Computed values

gamma′-Ni3Al (space group No. 221), +1% [001] uniaxial strain / HSE06 / computed band-gap energy: 0.00 eV [expt.: unstrained Ni3Al (Cu3Au type, Pm-3m): band gap = 0 eV (a metal, no gap)]
SrNiSi2 (space group No. 160) / PBEsol / C13: 43.84 GPa / C33: 110.7 GPa / C44: 39.71 GPa / ħω_p (directional average): 3.639 eV / in-plane Drude plasma frequency: 4.082 eV / free-carrier plasma energy in the c direction: 2.531 eV
SnCSi3 (space group No. 8) / PBEsol / formation energy: 0.29 eV atom⁻¹
Sr2TaNbF14 (space group No. 6), +1.5% (001) biaxial strain, out-of-plane dimension fixed / r2SCAN (remark: without LO-TO splitting) / highest-frequency Γ mode without LO–TO splitting: 651 cm-1